DFT results

hexagonal lithium antimonide in P63/mmc, hexagonal | DFT-PBEsol | lowest optical phonon at the zone centre (negative if imaginary): 54.01 cm⁻¹ | mean electronic relative permittivity: 8.328 | long-wavelength refractive index (mean over directions): 2.886
indium monotelluride in P63/mmc, hexagonal, -0.75% uniaxial strain parallel to [11-20] | PBE+D3(BJ) | lowest optical phonon at the zone centre (negative if imaginary): 16.84 cm⁻¹
InBr in Cmcm, -2% uniaxial strain along [100] | DFT (LDA) | lowest optical phonon at the zone centre (negative if imaginary): 24.64 cm⁻¹
Al1 In1 P1 Sb1 in P3m1, trigonal, constrained to the InAlAsSb lattice | DFT-PBEsol | lowest optical phonon at the zone centre (negative if imaginary): 49.17 cm⁻¹
B5 P1 Sm1 in P4mm, tetragonal | SevenNet-0 (machine-learned potential) | lowest optical phonon at the zone centre (negative if imaginary): 78.98 cm⁻¹
scandium oxide in R-3c, rhombohedral | PET-MAD-S 1.6 (machine-learned potential) | lowest optical phonon at the zone centre (negative if imaginary): 207.2 cm⁻¹
B1 cesium iodide, -3% equibiaxial strain in (001) | LAK | lowest optical phonon at the zone centre (negative if imaginary): 62.89 cm⁻¹
Pb1 Se2 Zn1 in R-3m, rhombohedral | DFT-PBEsol | lowest optical phonon at the zone centre (negative if imaginary): 27.44 cm⁻¹
Ge1 Ni4 Si3 in Pm, monoclinic | PET-OMat-S (machine-learned potential) | lowest optical phonon at the zone centre (negative if imaginary): 137.8 cm⁻¹
Ag1 Cu3 O2 in R-3m, rhombohedral | vdW-DF-cx | lowest optical phonon at the zone centre (negative if imaginary): 60.72 cm⁻¹
Mo1 N5 W4 in Cm, monoclinic | PET-MAD-S 1.6 (machine-learned potential) | lowest optical phonon at the zone centre (negative if imaginary): 104.7 cm⁻¹
HZO in P-4m2, tetragonal, +2% uniaxial strain parallel to [110] | DFT-PBEsol | lowest optical phonon at the zone centre (negative if imaginary): 70.96 cm⁻¹ | mean electronic relative permittivity: 5.377
Ga5 N6 Sc1 in Cm, monoclinic | GFN1-xTB (tight binding) | lowest optical phonon at the zone centre (negative if imaginary): 71.42 cm⁻¹
1T-tin diselenide | PBEsol+D3(BJ) | lowest optical phonon at the zone centre (negative if imaginary): 134.0 cm⁻¹
Cd1 I1 Mg1 P1 in P3m1, trigonal | PET-OMAD-S+D3(BJ) (machine-learned potential) | lowest optical phonon at the zone centre (negative if imaginary): 31.32 cm⁻¹
Bi1 Sb1 Sn1 Te4 in R3m, rhombohedral | DFT (LDA) | lowest optical phonon at the zone centre (negative if imaginary): 23.93 cm⁻¹
LiZn7 in P-6m2 | MACE-MPA-0 (machine-learned potential) | lowest optical phonon at the zone centre (negative if imaginary): 31.93 cm⁻¹
Al1 In3 O6 in R3, rhombohedral | SevenNet-0 (machine-learned potential) | lowest optical phonon at the zone centre (negative if imaginary): 123.3 cm⁻¹
Hg1 S3 Se1 Zn3 in P3m1, trigonal | DFT-PBE | lowest optical phonon at the zone centre (negative if imaginary): 30.22 cm⁻¹
Ni3ZnN in Pm-3m | DFT-PBE | lowest optical phonon at the zone centre (negative if imaginary): 143.1 cm⁻¹
Ge3 Si1 Sn2 in P3m1, trigonal | GFN1-xTB (tight binding) | lowest optical phonon at the zone centre (negative if imaginary): 20.19 cm⁻¹
Co2 Rh1 Ta1 in P4/mmm, tetragonal, +1.5% equibiaxial strain in (100) | DFT-PBEsol | lowest optical phonon at the zone centre (negative if imaginary): 129.1 cm⁻¹
Pd3 Pt1 Si4 in Amm2, orthorhombic | MACE-MPA-0 (machine-learned potential) | lowest optical phonon at the zone centre (negative if imaginary): 82.01 cm⁻¹
cubic SrTiO3 in Pm-3m, -1.5% uniaxial strain along [001] | rigid-ion Morse (force field) | lowest optical phonon at the zone centre (negative if imaginary): 170.6 cm⁻¹
Co4PtSi10 in C2/m | MACE-MPA-0 (machine-learned potential) | lowest optical phonon at the zone centre (negative if imaginary): 67.11 cm⁻¹
Ca1 Pb3 S2 Se2 in P4/mmm, tetragonal | PET-MAD-S 1.6 (machine-learned potential) | lowest optical phonon at the zone centre (negative if imaginary): 14.44 cm⁻¹
cubic barium chloride in Fm-3m, cubic, +1.5% uniaxial strain parallel to [001] | DFT (LDA) | lowest optical phonon at the zone centre (negative if imaginary): 141.8 cm⁻¹ | mean electronic relative permittivity: 3.122
Cu2 Ni1 Ru1 in P4/mmm, tetragonal | DFT-PBEsol | lowest optical phonon at the zone centre (negative if imaginary): 162.2 cm⁻¹
Cu1 Ir2 in Fm-3m, cubic | SevenNet-0 (machine-learned potential) | lowest optical phonon at the zone centre (negative if imaginary): 63.01 cm⁻¹
Cs2BaHfS4 in P-3m1 | PET-OMat-S (machine-learned potential) | lowest optical phonon at the zone centre (negative if imaginary): 21.90 cm⁻¹
NiBr2 in R-3m, +1.6% biaxial strain in the (0001) plane | vdW-DF-C09 (remark: doubtful: differences from other cells or methods may come from unequal k-meshes, smearings or other settings) | lowest optical phonon at the zone centre (negative if imaginary): 109.8 cm⁻¹
Mo1 N2 Ti1 in P3m1, trigonal | PET-MAD-S 1.6 (machine-learned potential) | lowest optical phonon at the zone centre (negative if imaginary): 125.8 cm⁻¹